Simulation summary

When the aqueous reaction with reactants HCl and SiF₃(OSiH₃) and products SiF₃Cl and SiH₃(OH) (undissociated molecules at 1 mol/L in pure water, no explicit solvent) is calculated with ωB97M-V/SMD//B3LYP-D4 (remark: checked against only a few measurements), the change in Gibbs energy on reaction at 25 °C is 33.2 kJ mol⁻¹ and the Eel(products) − Eel(reactants) is 34.1 kJ mol⁻¹. When the aqueous reaction with reactants HBr and Ge(OH)₃(OSiH₃) and products SiH₃(OH) and GeBr(OH)₃ (undissociated molecules at 1 mol/L in pure water, no explicit solvent) is calculated with ωB97M-V/SMD//B3LYP-D4 (remark: checked against only a few measurements), the change in Gibbs energy on reaction at 25 °C is -29.7 kJ mol⁻¹ and the Eel(products) − Eel(reactants) is -34.6 kJ mol⁻¹. We ran ωB97M-V/C-PCM//B3LYP-D4 on the aqueous-phase process H₃PO₄ + Si(OH)₃(OSiH₃) → H₂O + Si(OH)₂(OSiH₃)(OP(O)(OH)₂) (undissociated molecules at 1 mol/L in pure water, no explicit solvent) (remark: checked against only a few measurements) and found that its change in Gibbs energy on reaction at 25 °C is 10.6 kJ mol⁻¹. We ran ωB97M-V/SMD//B3LYP-D4 on the aqueous reaction H3PO4 + Zn(OH)(OSn(OH)3)(H2O)2 → Zn(OH)(OP(O)(OH)2)(H2O)2 + Sn(OH)4 (undissociated molecules at 1 mol/L in pure water, no explicit solvent) (remark: checked against only a few measurements) and found that its change in Gibbs energy on reaction at 25 °C is -73.5 kJ mol⁻¹ and its Eel(products) − Eel(reactants) is -61.9 kJ mol⁻¹. When the aqueous reaction with reactants H₃PO₄ and SiH₃(OSiH₃) and products P(O)(OH)₂(OSiH₃) and SiH₃(OH) (undissociated molecules at 1 mol/L in pure water, no explicit solvent) is calculated with ωB97M-V/SMD//B3LYP-D4 (remark: checked against only a few measurements), the change in Gibbs energy on reaction at 25 °C is 8.7 kJ mol⁻¹ and the Eel(products) − Eel(reactants) is 6.1 kJ mol⁻¹. When the aqueous reaction NH3 + Al(OH)2(NHAl(OH)2(H2O))(H2O) → Al(OH)2(NH2)(H2O) + Al(OH)2(NH2)(H2O) (undissociated molecules at 1 mol/L in pure water, no explicit solvent) is calculated with LC-ωPBE-D3(BJ)/SMD//B3LYP-D4 (remark: checked against only a few measurements), the change in Gibbs energy on reaction at 25 °C is -60.5 kJ mol⁻¹. We ran ωB97M-V/C-PCM//B3LYP-D4 on the aqueous-phase process Si(CH₃)₃(OSiF₃) + H₃PO₄ → Si(OH)(CH₃)₃ + SiF₃(OP(O)(OH)₂) (undissociated molecules at 1 mol/L in pure water, no explicit solvent) (remark: checked against only a few measurements) and found that its change in Gibbs energy on reaction at 25 °C is 37.3 kJ mol⁻¹. We ran LC-ωPBE-D3(BJ)/SMD//B3LYP-D4 on the aqueous reaction HBr + In(OH)2(AsH2)(H2O) → AsH3 + InBr(OH)2(H2O) (undissociated molecules at 1 mol/L in pure water, no explicit solvent) (remark: checked against only a few measurements) and found that its change in Gibbs energy on reaction at 25 °C is -65.8 kJ mol⁻¹. When the aqueous reaction with reactants CH₃C(O)OOH and GeHF₂(SiH₃) and products CH₃COOH and GeHF₂(OSiH₃) (undissociated molecules at 1 mol/L in pure water, no explicit solvent) is calculated with PBE0-D3(BJ)/SMD//B3LYP-D4 (remark: checked against only a few measurements), the change in Gibbs energy on reaction at 25 °C is -422.7 kJ mol⁻¹. When the aqueous reaction with reactants HCl and SiF(NHSiH₃)₃ and products SiFCl(NHSiH₃)₂ and SiH₃(NH₂) (undissociated molecules at 1 mol/L in pure water, no explicit solvent) is calculated with ωB97M-V/C-PCM//B3LYP-D4 (remark: checked against only a few measurements), the change in Gibbs energy on reaction at 25 °C is -20.5 kJ mol⁻¹. We ran r2SCAN-D4/SMD//B3LYP-D4 on the aqueous reaction with reactants H₂O₂ and Ge(SiH₃)₂(OSiH₃)₂ and products H₂O and Ge(SiH₃)(OSiH₃)₃ (undissociated molecules at 1 mol/L in pure water, no explicit solvent) (remark: checked against only a few measurements) and found that its change in Gibbs energy on reaction at 25 °C is -447.4 kJ mol⁻¹. When the aqueous reaction with reactants Cl₂ and In(OH)₂(AsH₂)(H₂O) and products AsH₂Cl and InCl(OH)₂(H₂O) (undissociated molecules at 1 mol/L in pure water, no explicit solvent) is calculated with r2SCAN-D4/SMD//B3LYP-D4 (remark: checked against only a few measurements), the change in Gibbs energy on reaction at 25 °C is -257.9 kJ mol⁻¹.